DFT results

crystal, space group, system, functional, remark, result, expt.
C54 TiSi2 (001), Fddd, thickness t = 4.3 Å, DFT (LDA), -, E_vac − EF 4.17 eV, TiSi2 (Fddd): work function 3.95 eV
Pt2 S1 Se3, P2/m, "2D sheet, layer count 2", rev-vdW-DF2, -, conduction band minimum below the vacuum level 4.67 eV, -
rock-salt ScN, Fm-3m, "tungsten substituting for scandium, 1 of 16 replaced", DFT-PBE, -, average DOS within approximately ±0.4 eV of the Fermi level 0.172 states/eV per atom, -
Hf1 Pt1 S2 Te2, Pm, "chlorine substituting for sulfur (next to 1 Hf and 2 Pt), 1 of 8 replaced", rev-vdW-DF2, -, ΔE_sub -0.45 eV, -
Ca1 N1 Sr1 (110), P2/m, thickness t = 6.3 Å, PET-OMat-S (machine-learned potential), -, surface energy γ 0.38 J/m^2, -
3C-SiC, -, -, HSE06@PBE, -, theoretical max. energy gap near EF 2.258 eV; theoretical occupied-unoccupied gap 2.258 eV, "band gap 2.39 eV (cubic, 300 K)"
Ir1 Pt1 Si2 (001), P21/m, thickness t = 18.3 Å, DFT-PBE, -, surface energy γ 1.84 J/m^2, -
Cr1 Hf1 N3 Ti1 (010), Imm2, thickness t = 6.5 Å, DFT-r2SCAN, -, average distance from each atom to its closest neighbor 2.099 Å; z_max − z_min of the slab's atomic positions 4.454 Å; minimum atomic pair distance r_min 2.018 Å, -
Al2 C3 Hf5, R-3m, "tantalum substituting for hafnium (site 1 of 3), Ta doping level: 20%", r2SCAN+rVV10, -, average DOS within approximately ±0.4 eV of the Fermi level 0.291 states/eV per atom, -
C1 Ta1, -, "thin film exposing the (110) face, ~8 Å thick, outermost Ta replaced by W", rSCAN, -, E_vac − EF 4.80 eV, -
BaCaGa4O8, Imm2, "neutral Ga vacancy, 28-atom cell, from the pure elements", DFT-PBEsol, -, formation enthalpy 9.67 eV, -
layered perovskite KLaTiO4 (100), -, thickness t = 5.7 Å, DFT-PBEsol, -, surface energy γ 0.95 J/m^2, -
Ga1 In1 Se2, -, "zinc substituting for indium in a sheet, 1 of 9 replaced", DFT-PBE, doubtful, net magnetic moment of the simulation cell (spin only) 0.500 μ_B; maximum spin magnetic moment on a single atom 0.055 μ_B, -
Al2 Cu1 Ni1 (110), P4/mmm, thickness t = 4.1 Å, DFT-PBE, doubtful: it includes the strain energy of another functional's geometry, surface energy γ 1.25 J/m^2, -
Ca1 F2 I2 Sn1, P4mm, "2D sheet, 1L", DFT (LDA), -, cleavage energy Ecl 0.17 J/m^2, -
Al1 As1 Ga3 P2 Sb1, Aem2, "mercury substituting for aluminum, 1 of 4 replaced", PET-MAD-S 1.6 (machine-learned potential), -, ΔE_sub 1.56 eV, -
AgSe3, Im-3m, -, DFT-PBE, -, maximum zone-centre phonon frequency ω_max of the modelled cell 155.4 cm⁻¹, -
As4 In5 Sb1 (11-20), R3m, thickness t = 4.4 Å, DFT-PBEsol, -, surface energy γ 0.42 J/m^2, -
In1 Sb3 Se4 Te2, -, 2D sheet, DFT-HSE06, doubtful, ionization potential 5.65 eV, -
Ge3 O8 Si1, C2, -, DFT-PBEsol, -, "maximum zone-centre phonon frequency ω_max of the modelled cell 1045 cm⁻¹; energy of mixing ΔE_mix (reference states: SiO2 and GeO2, both in space group P41212) 7.208 meV atom⁻¹", -
cubic CdF2 (111), -, thickness t = 9.5 Å, DFT-PBE, -, theoretical Eg 3.12 eV, bulk CdF2 (Fm-3m): band gap 8.0 eV (approximate)
S2 Se4 Zr3, P-3m1, "arsenic substituting for sulfur, 1 of 8 replaced", PBE+D3(BJ), doubtful, net magnetic moment of the simulation cell (spin only) 0.317 μ_B; maximum spin magnetic moment on a single atom 0.043 μ_B, -
As1 In3 N1 P1, P3m1, "selenium substituting for phosphorus, 1 of 4 replaced", DFT-PBEsol, -, average DOS within approximately ±0.4 eV of the Fermi level 0.120 states/eV per atom, -
chalcopyrite AgGaS2 (110), -, thickness t = 8.2 Å, PBE0@PBE, -, theoretical minimum direct band gap 3.693 eV, bulk AgGaS2 (I-42d): band gap 2.56 eV
2H-CuAlO2, -, "neutral copper-on-aluminum antisite, 32-atom simulation cell", AM05, "doubtful: the moment doesn't fit the electron count, so bands are partly filled on this k-mesh", net magnetic moment of the simulation cell (spin only) 1.519 μ_B; maximum spin magnetic moment on a single atom 0.679 μ_B, -
InAlGaN3, Cm, -, PBE0@PBE, -, theoretical Eg 2.89 eV, -
S1 Se1 Zn2, P3m1, "arsenic substituting for selenium, 11.1% As-doped, under +3% (0001) epitaxial strain", PBE+D3, doubtful, net magnetic moment of the simulation cell (spin only) 0.500 μ_B; maximum spin magnetic moment on a single atom 0.230 μ_B, -
Ca1 Mg1 Si1, -, "thin film exposing the (010) face, ~9 Å thick, outermost Mg replaced by Li", DFT-PBEsol, -, average distance from each atom to its closest neighbor 2.779 Å; out-of-plane distance between the outermost atoms 7.489 Å; nearest-neighbour separation between a substitutional atom and the host film 2.753 Å, -
Hf1 Se3 Te1 Zr1, P3m1, "antimony substituting for tellurium, 1 of 4 replaced", PET-MAD-S 1.6 (machine-learned potential), doubtful: it includes the strain energy of another functional's geometry, ΔE_sub 1.61 eV, -
Li1 Na1 S1, F-43m, -, PET-OMAD-S (machine-learned potential), -, G_Hill 11.62 GPa; Young's modulus E in the Hill approximation 32.02 GPa; second-order elastic constant C11 71.99 GPa; second-order elastic constant C12 29.65 GPa; second-order elastic constant C44 7.59 GPa; Poisson's ratio (Voigt–Reuss–Hill average) 0.378, -
Cu1 Ti1 (11-20), P-6m2, thickness t = 8.1 Å, PET-MAD-S 1.6 (machine-learned potential), -, surface energy γ 1.69 J/m^2, -
zinc-blende AlP (110), -, thickness t = 3.9 Å, r2SCAN+D3(BJ), -, ionization potential 6.30 eV, -